Simulation summary

| compound | system | functional | remark | Al 2p3/2 core-level binding energy (CLBE, from the surface's pre-adsorption vacuum level, aligned to one measured peak) [eV] |
|---|---|---|---|---|
| clean a-Al2O3 slab | surface Al atom (bonded to 3 O, and to O of the adsorbate; 0.6 Å below the adsorbate-free surface's top heavy atom) beside reacted EtOH (split into C2H5O (on Al) and H (on O)), coverage = 0.90/nm2 | PBEsol ΔSCF on r2SCAN+rVV10 geometries | one small patch, and a learned potential made the glass; its calibration, in a metal, may not carry over; other products may be lower | 79.79 |